NiCN₂ (R3̄m, rhombohedral), (0001) plane strained biaxially by -4.5% / DFT (r2SCAN) / highest zone-centre vibration of the computed cell 2160 cm⁻¹ / largest spin moment on one atom 1.471 μB / energy relative to the unstrained cell 27.60 meV/atom / mean in-plane stress, positive in tension -10.69 GPa
CoPd intermetallic (P4/mmm, tetragonal) / MACE-MPA-0 (machine-learned potential) (remark: not the ground state) / highest zone-centre vibration of the computed cell 176.8 cm⁻¹
BaSrLuBiO6 (F-43m) / DFT (r2SCAN) / highest zone-centre vibration of the computed cell 733.5 cm⁻¹
H₂InIBr₄ (P1, triclinic) / HSE06+D3(BJ) / highest zone-centre vibration of the computed cell 2179 cm⁻¹ / energy of mixing from H2InI5 and H2InBr5 in the P1 structure 13.76 meV/atom
Cd₅HgS₆ (cadmium mercury sulfide) (P1, triclinic) / r²SCAN+D3(BJ) / highest zone-centre vibration of the computed cell 314.4 cm⁻¹
MgCd₂ZnTe₄ (magnesium cadmium zinc telluride) (Pmm2, orthorhombic) / hybrid DFT (HSE06) / highest zone-centre vibration of the computed cell 251.1 cm⁻¹ / energy of mixing from Cd3ZnTe4 and Mg3ZnTe4 in the Pmm2 structure 0.404 meV/atom
CrBiScCuO₆ (Cm, monoclinic) / PET-OMat-S (machine-learned potential) / highest zone-centre vibration of the computed cell 613.8 cm⁻¹
La₃Lu₃Bi₂O₆ (lanthanum lutetium bismuth oxide) (Cm, monoclinic) / DFT (PBEsol) / highest zone-centre vibration of the computed cell 497.2 cm⁻¹ / energy of mixing from La3BiO3 and Lu3BiO3 in the C2/m structure 32.26 meV/atom
MoNb₂CN₂ (Amm2, orthorhombic) / PET-MAD-S 1.6 (machine-learned potential) / highest zone-centre vibration of the computed cell 676.9 cm⁻¹
BaAl2Se4 (Cccm) / DFT (PBEsol) / highest zone-centre vibration of the computed cell 425.1 cm⁻¹
Ga₂Ag₂Mg₂SeS₅ (P1, triclinic) / hybrid DFT (HSE06) / highest zone-centre vibration of the computed cell 393.0 cm⁻¹ / energy of mixing from MgAgGaSe3 and MgAgGaS3 in the Cm structure -4.540 meV/atom
Al₃GaSbAs₃ (Pmm2, orthorhombic) / DFT (r2SCAN) / highest zone-centre vibration of the computed cell 373.5 cm⁻¹ / energy of mixing from GaAl3As4 and GaAl3Sb4 in the Pmm2 structure 13.66 meV/atom
SiGe₃O₈ (P1, triclinic) / DFT (PBEsol) / highest zone-centre vibration of the computed cell 1030 cm⁻¹ / energy of mixing from GeO2 and SiO2 in the Ama2 structure 7.027 meV/atom
Ga₂PSb (I4̄2d, tetragonal) / HSE12 / highest zone-centre vibration of the computed cell 365.5 cm⁻¹
TeCl (C2/m, monoclinic) / PET-MAD-S 1.6+D3(BJ) (machine-learned potential) / highest zone-centre vibration of the computed cell 301.1 cm⁻¹
CoSiP₂ (C2, monoclinic) / MACE-MPA-0 (machine-learned potential) / highest zone-centre vibration of the computed cell 374.6 cm⁻¹